First-principles data

Within r2SCAN, a Zn atom (bonded to 5 O at 1.94 to 2.21 Å) in amorphous indium zinc oxide with an atomic In:Zn ratio of 1:5 (undefected host, quenched structure no. 4) (remark: such values missed their lab check; a learned potential made the glass) is found to have a quadrupole coupling C_Q of ⁶⁷Zn of -18.4 MHz and a field-gradient asymmetry η of 0.40.
Within HSE06 on r2SCAN geometries, a Zn atom (bonded to 4 O at 1.91 to 2.37 Å) in amorphous gallium zinc oxide with an atomic Ga:Zn ratio of 1:2 (undefected host, quenched structure no. 3) (remark: such values missed their lab check; a learned potential made the glass) is found to have a quadrupole coupling C_Q of ⁶⁷Zn of 40.3 MHz.
Within r2SCAN, a Zn atom (bonded to 3 O; to 4 O without the defect; 2.19 Å from the defect) at an O vacancy (charge +2; the missing O was bonded to 1 Ga and 3 Zn; nearest metals Ga at 2.1 Å, Zn at 2.2 Å, Zn at 2.3 Å, Zn at 2.4 Å and Zn at 3.7 Å) in amorphous Ga-Zn oxide (Ga:Zn = 1:1) (remark: such values missed their lab check; a learned potential made the glass) is found to have a quadrupole coupling C_Q of ⁶⁷Zn of 56.2 MHz and a field-gradient asymmetry η of 0.29.
A Zn atom (bonded to 4 O; 2.77 Å from the defect) at interstitial H (charge -1; as H on metal; nearest metals Zn at 1.6 Å, Zn at 1.7 Å, Zn at 2.8 Å, Zn at 3.1 Å and Zn at 3.2 Å) in amorphous In-Zn oxide (In:Zn = 1:3) was studied in HSE06 on r2SCAN geometries (remark: such values missed their lab check; a learned potential made the glass; usually not the lowest form at this charge; includes a lasting rearrangement of the glass), where its quadrupole coupling C_Q of ⁶⁷Zn equals 30.8 MHz.